* HfO2(001) (monoclinic, clean surface), surface Hf atom (bonded to 6 O, and to F of the adsorbate; 1.1 Å below the adsorbate-free surface's top heavy atom; Hf-O 1.92 to 2.62 Å, Hf-adsorbate F 2.31 Å) beside reacted hexafluorobutadiene (split into C4F4 (on Hf and O) and 2 × F (on Hf)), adsorbed at a surface density of 0.95 × 10¹⁴ per cm²: r²SCAN ΔSCF on r²SCAN+rVV10 geometries (remark: its lab check passed, but had no case like this; the surface is metastable, as it has a lower form; its calibration, in a metal, may not carry over; other products may be lower; less sure for a transition metal in a compound) Hf 4f7/2 BE (vs. E_vac of the adsorbate-free surface, one-point calibration to experiment) 22.31 eV